At the r2SCAN+rVV10 level, the reaction C4H10N* + H2O → BuNH2 + OH* at a full inhibitor layer of butylamine (bound by BuNH2 → C4H10N* + ½ H2; 6.1 per nm²) on bare (110) face of tungsten (1.48 nm² supercell) shows a Bader charge of the reacting N atom at the transition state of -1.23 e, a Bader charge of the reacting O atom at the transition state of -1.24 e and a Bader charge of the reacting H atom at the transition state of 0.60 e.

At the r2SCAN+rVV10 level, the reaction Mo(CO)6 → Mo(CO)5* + CO on NH2-terminated α-cristobalite SiO2(101) (4.9 NH2/nm²) (1.63 nm² supercell) (remark: the slab has a lower form; the surface is metastable, as it has a lower form) shows a Bader charge of the reacting N atom at the transition state of -1.57 e, a Bader charge of the reacting Mo atom at the transition state of 1.45 e and a Bader charge of the reacting C atom at the transition state of 1.11 e.